rhombohedral LaAlO3 (R-3c, rhombohedral), substitutional yttrium impurity at the aluminum site by r2SCAN → number of unpaired electrons per defect of charge +1 1, number of unpaired electrons per defect of charge 0 0.0
CuAu-ordered GaAlAs2 (P-4m2), vanadium (V, which isn't a vacancy) on Ga's site, an ordered alloy by r2SCAN → number of unpaired electrons per defect of charge 0 2, number of unpaired electrons per defect of charge -1 3, m_loc(V), q = 0, PAW-sphere projection 1.96 μB, m_loc(V), q = -1, PAW-sphere projection 2.40 μB
GaP, boron at an interstitial site by r2SCAN (remark: the spin is unsure; a lower state may be missing) → number of unpaired electrons per defect of charge +3 0.0, number of unpaired electrons per defect of charge +1 0.0, number of unpaired electrons per defect of charge 0 1, number of unpaired electrons per defect of charge -1 0.0, m_loc(B), q = 0, PAW-sphere projection 0.13 μB
normal spinel MgAl2O4, substitutional potassium impurity at the magnesium site by r2SCAN → number of unpaired electrons per defect of charge 0 1, number of unpaired electrons per defect of charge -1 0.0
ordered GeSe0.75S0.25 (P-1, triclinic), phosphorus at an interstitial site, atomically ordered alloy by r2SCAN+rVV10 (remark: the spin is unsure; a lower state may be missing) → number of unpaired electrons per defect of charge +3 0.0, number of unpaired electrons per defect of charge +2 1, number of unpaired electrons per defect of charge -1 0.0, m_loc(P), q = +2, PAW-sphere projection 0.15 μB
zinc blende ZnS, substitutional potassium impurity at the zinc site by r2SCAN → number of unpaired electrons per defect of charge +1 0.0, number of unpaired electrons per defect of charge 0 1, number of unpaired electrons per defect of charge -1 0.0
Al4Sb3As (P-43m), Pt on Al's site, an ordered alloy by r2SCAN+rVV10 (remark: the spin is unsure) → number of unpaired electrons per defect of charge 0 1, m_loc(Pt), q = 0, PAW-sphere projection 0.27 μB
GeAsSe (Pnna), interstitial B by r2SCAN+rVV10 (remark: the spin is unsure; a lower state may be missing; the guest may have taken a host atom's site) → number of unpaired electrons per defect of charge +1 0.0
Al7BN8 (Cm, monoclinic), substitutional beryllium impurity at the aluminum site, ordered-alloy cell, site 4b, N coordination number 4, mean interatomic distance to these N atoms 1.90 Å by r2SCAN → number of unpaired electrons per defect of charge +2 1, number of unpaired electrons per defect of charge +1 0.0, number of unpaired electrons per defect of charge -1 0.0, m_loc(Be), q = +2, PAW-sphere projection 0.02 μB
ordered Ga0.875Al0.125As (F-43m, cubic), substitutional tin impurity at the arsenic site, ordered alloy, 16e site, CN = 4 (Ga), mean bond 2.46 Å by r2SCAN → number of unpaired electrons per defect of charge 0 1, number of unpaired electrons per defect of charge -1 0.0, m_loc(Sn), q = 0, PAW-sphere projection 0.14 μB
cubic La2O3 (Ia-3), Pt on La's site, on the 24d site with 6 O neighbours at a mean 2.45 Å by r2SCAN (remark: the spin is unsure) → number of unpaired electrons per defect of charge -3 0.0, m_loc(Pt), q = +4, PAW-sphere projection 0.93 μB, m_loc(Pt), q = +3, PAW-sphere projection 0.76 μB, m_loc(Pt), q = +2, PAW-sphere projection 0.43 μB, m_loc(Pt), q = 0, PAW-sphere projection 0.55 μB
ordered In0.75Al0.25As (P-43m, cubic), platinum at an interstitial site, atomically ordered alloy by r2SCAN+rVV10 (remark: the spin is unsure; a lower state may be missing) → number of unpaired electrons per defect of charge +1 1, number of unpaired electrons per defect of charge 0 0.0, m_loc(Pt), q = +1, PAW-sphere projection 0.21 μB
ordered Mg0.25Zn0.75Se (P-43m, cubic), substitutional zirconium impurity at the zinc site, atomically ordered alloy by r2SCAN (remark: the spin is unsure) → number of unpaired electrons per defect of charge +2 0.0, number of unpaired electrons per defect of charge +1 1, number of unpaired electrons per defect of charge 0 2, m_loc(Zr), q = +1, PAW-sphere projection 0.66 μB, m_loc(Zr), q = 0, PAW-sphere projection 1.20 μB
monoclinic ZrO2, molybdenum at an interstitial site by r2SCAN (remark: the spin is unsure; a lower state may be missing) → number of unpaired electrons per defect of charge -1 1
3R-InSe, substitutional tin impurity at the selenium site, lattice site of multiplicity 3 and Wyckoff letter a, bonded to 3 In, bond lengths averaging 2.65 Å by r2SCAN+rVV10 → number of unpaired electrons per defect of charge +2 0.0
zircon-type HfSiO4, substitutional nitrogen impurity at the oxygen site by r2SCAN → number of unpaired electrons per defect of charge +5 0.0, number of unpaired electrons per defect of charge +4 1, number of unpaired electrons per defect of charge 0 1, number of unpaired electrons per defect of charge -1 0.0, m_loc(N), q = +4, PAW-sphere projection 0.52 μB, m_loc(N), q = 0, PAW-sphere projection 0.55 μB
Ga3AlP4 (P-43m), Ir on Ga's site, an ordered alloy by r2SCAN (remark: the spin is unsure; a lower state may be missing) → number of unpaired electrons per defect of charge +1 1, m_loc(Ir), q = +1, PAW-sphere projection 0.35 μB
Si2CN4 (Aea2), interstitial Ti by r2SCAN (remark: the spin is unsure; a lower state may be missing) → number of unpaired electrons per defect of charge -3 1, m_loc(Ti), q = +3, PAW-sphere projection 0.92 μB, m_loc(Ti), q = +2, PAW-sphere projection 1.59 μB, m_loc(Ti), q = +1, PAW-sphere projection 0.88 μB, m_loc(Ti), q = -1, PAW-sphere projection 0.46 μB, m_loc(Ti), q = -3, PAW-sphere projection 0.25 μB
ordered Mg0.75Cd0.25Te (P-43m, cubic), substitutional silicon impurity at the cadmium site, atomically ordered alloy by r2SCAN+rVV10 → number of unpaired electrons per defect of charge +2 0.0, number of unpaired electrons per defect of charge +1 1, number of unpaired electrons per defect of charge 0 0.0, number of unpaired electrons per defect of charge -1 1, m_loc(Si), q = +1, PAW-sphere projection 0.17 μB, m_loc(Si), q = -1, PAW-sphere projection 0.22 μB
ZrSiO4 (I41/amd), interstitial Pd by r2SCAN (remark: the spin is unsure; a lower state may be missing) → number of unpaired electrons per defect of charge +4 0.0, number of unpaired electrons per defect of charge +3 1, number of unpaired electrons per defect of charge +1 1, number of unpaired electrons per defect of charge 0 0.0, number of unpaired electrons per defect of charge -2 0.0, number of unpaired electrons per defect of charge -3 1
rhombohedral BaTiO3 (R3m, rhombohedral), substitutional manganese impurity at the barium site by r2SCAN → number of unpaired electrons per defect of charge +4 1, number of unpaired electrons per defect of charge +1 4, m_loc(Mn), q = +4, PAW-sphere projection 1.26 μB, m_loc(Mn), q = +1, PAW-sphere projection 3.65 μB
Ge4SeS3 (P-1), Pt on Ge's site, an ordered alloy, on the 2i site with 2 S + 1 Se neighbours at a mean 2.48 Å by r2SCAN+rVV10 (remark: the spin is unsure) → number of unpaired electrons per defect of charge +1 1, number of unpaired electrons per defect of charge 0 0.0, number of unpaired electrons per defect of charge -2 0.0, number of unpaired electrons per defect of charge -4 0.0, m_loc(Pt), q = +1, PAW-sphere projection 0.27 μB
ordered Mg0.125Zn0.875Se (F-43m, cubic), substitutional sodium impurity at the zinc site, ordered alloy, 24g, Se×4 at 2.46 Å on average by r2SCAN → number of unpaired electrons per defect of charge 0 1, number of unpaired electrons per defect of charge -1 0.0
ceria (CeO2) (Fm-3m, cubic), boron at an interstitial site by r2SCAN (remark: a lower state may be missing) → number of unpaired electrons per defect of charge +3 0.0, number of unpaired electrons per defect of charge +2 1